Simulation summary

At the HSE06 level, K2O6PaTa (space group P4mm) shows a calculated direct band gap of 4.96 eV, a calculated fundamental gap including spin–orbit effects of 4.77 eV and a calculated minimum direct band gap with spin-orbit coupling of 4.92 eV.

At the HSE06 level, Na2CuBe2O4 (space group C2/m) shows a calculated direct band gap of 3.84 eV.

According to HSE06, CsK2S4Sb (space group I-42m) has a calculated direct band gap of 3.57 eV, a calculated fundamental gap including spin–orbit effects of 3.56 eV and a calculated minimum direct band gap with spin-orbit coupling of 3.56 eV.

At the r²SCAN level, BeF6KY (space group P2_1/m) shows a calculated direct band gap of 8.53 eV.

At the HSE06 level, HgKRbSe (space group F-43m) shows a calculated direct band gap of 2.65 eV, a calculated fundamental gap including spin–orbit effects of 2.40 eV and a calculated minimum direct band gap with spin-orbit coupling of 2.40 eV.

According to HSE06, AgO3Y (space group Pbcm) has a calculated direct band gap of 2.99 eV and a calculated fundamental gap including spin–orbit effects of 2.99 eV.

According to r2SCAN+rVV10, CeRb3S6Y2 (space group C2/m) has a calculated direct band gap of 0.76 eV.

According to HSE06, Cs4F12Mg3Pb (space group R-3m) has a calculated direct band gap of 7.15 eV, a calculated fundamental gap including spin–orbit effects of 5.99 eV and a calculated minimum direct band gap with spin-orbit coupling of 6.35 eV.

At the HSE06 level, TeSeI2 (space group Cm) shows a calculated direct band gap of 1.09 eV, a calculated fundamental gap including spin–orbit effects of 0.48 eV and a calculated minimum direct band gap with spin-orbit coupling of 0.76 eV.

At the r2SCAN+rVV10 level, C20H17NO2 (space group P1) shows a calculated direct band gap of 2.66 eV.

At the r2SCAN+rVV10 level, C6H14Cl2Na2O9S2 (space group C2/c) shows a calculated direct band gap of 5.43 eV.

At the HSE06 level, Cl6RhTl (space group C2) shows a calculated direct band gap of 2.96 eV, a calculated fundamental gap including spin–orbit effects of 2.88 eV and a calculated minimum direct band gap with spin-orbit coupling of 2.96 eV.

According to HSE06, FeGe2LaO7 (space group P2_1/c) has a calculated direct band gap of 4.05 eV.

At the HSE06 level, FeHfF6 (space group Immm) shows a calculated direct band gap of 4.10 eV and a calculated fundamental gap including spin–orbit effects of 4.06 eV.

At the HSE06 level, Cl4LiPd (space group P-1) shows a calculated direct band gap of 1.96 eV.

According to HSE06, Cs3RbCd2Ge2 (space group Pm) has a calculated direct band gap of 0.61 eV and a calculated fundamental gap including spin–orbit effects of 0.61 eV.